Calculated properties

crystal, system, functional, remark, result
amorphous SiO2 film surface with an areal OH density of 4.1/nm², "reaction [C4H10O3P]* + Mo(cht)(CO)3 → [C4H10O3P]Mo(cht)(CO)2* + CO (Mo(cht)(CO)3 = tricarbonyl(cycloheptatriene)molybdenum) at a full inhibitor layer of butylphosphonic acid (bound by BuPO3H2 + OH* → PC4H10O3* + H2O; 3.4 per nm²), 1.45 nm² cell", ωB97M-V//r²SCAN+rVV10, not checked against measurements; a spectator ligand has slipped on or left its metal; an unconfirmed saddle; one patch of a glass that a learned potential made; the slab has a lower form, energy of the transition state with respect to the separated reactants 0.72 eV; transition-state energy relative to the adsorbed state 1.54 eV
clean Mo(110) surface, "reaction HBpin → B(pin)* + H* (HBpin = pinacolborane), 1.12 nm² cell", RPBE//r²SCAN+rVV10, not checked against measurements, ΔE_r for forming the adsorbed products from the non-interacting reactants -0.54 eV
non-crystalline InGaZnO4 formed by cooling at 3 kelvin per picosecond, "O atom (bonded to 2 In and 2 Zn; 3.19 Å from the defect) at an O vacancy (charge 0; the missing O was bonded to 2 In, 1 Ga and 1 Zn; nearest metals Ga at 1.5 Å, Zn at 1.8 Å, In at 2.0 Å, In at 2.5 Å and Zn at 3.3 Å)", r²SCAN, not checked against measurements; a learned potential made the glass; with the core hole its sign may differ, initial-state O 1s core-level binding energy shift relative to the O average in the defect-free film 0.15 eV; initial-state O 1s core-level binding energy shift relative to the same atom in the defect-free structure -0.18 eV
AlH3(NMe3) adsorbed on bare Ru(0001), "coverage 0.99 per nm², intact", rev-vdW-DF2, -, "shortest interfacial Al-Ru bond, adsorbate Al to substrate Ru 2.44 Å"
wurtzite GaN doped with 8.33% Fe on the cation sites, "stress-free, one quasi-random Ga44Fe4N48 cell, single domain", GGA-PBEsol, "the same calculation in r2SCAN+rVV10 missed its lab check; the gap is narrow, which makes responses unsure", "piezoelectric coefficient d33 2.9 pm/V; piezoelectric coefficient d31 -1.5 pm/V; piezoelectric coefficient d15 -3.1 pm/V; effective d33,f of a film clamped by its substrate, along c 2.03 pm/V"
unsupported 6-cation-layer HfO2 (001) slab cleaved from the tetragonal P42/nmc phase, "indexed on a 3.6 × 3.6 × 5.2 Å cell, 1×2 cell, bare", r²SCAN+rVV10, not checked against measurements; it may have no barrier to the lower form; only metastable, surface energy per unit area (mean of both faces) 1.77 J/m2; total energy relative to the bulk m-phase (P21/c) 596.8 meV per cation; ΔE above the lowest-energy configuration found for the same film 27 meV per cation; size of the vacuum-level shift from one face to the other 0.00 eV
glassy Ga2O3, "O atom (bonded to 3 Ga; 3.71 Å from the defect) at an O vacancy holding two H (charge +2; as one H on metal and a hydroxyl; the missing O was bonded to 4 Ga; nearest metals Ga at 1.8 Å, Ga at 2.1 Å, Ga at 2.2 Å, Ga at 2.4 Å and Ga at 3.3 Å)", r²SCAN, "not checked against measurements; a learned potential made the glass; without the cell's charged background, about 0.2 eV higher per unit of positive charge; with the core hole its sign may differ", initial-state O 1s core-level binding energy shift relative to the O average in the defect-free film 0.17 eV; initial-state O 1s core-level binding energy shift relative to the same atom in the defect-free structure 0.07 eV
"Si(110), with one H on each top Si atom, after replacing 7.2 H per nm² by Br", "removal of one surface atom as SiBr2(g), 1.25 nm² cell", rev-vdW-DF2//r²SCAN+rVV10, "not checked against measurements; a rebuilt layer, which a real surface needn't reach; an upper bound", "E_rem, lowest value among the sites found, any ligands sourced from the surface 3.97 eV"